{"compound": "VNiF", "space_group": "R3m", "method": "PBE", "volume [Å³ per atom]": 11.6}